SrAs2V2O8 [R-3, #148]
functional: PBE+U
largest spin moment on one atom: 2.620 μB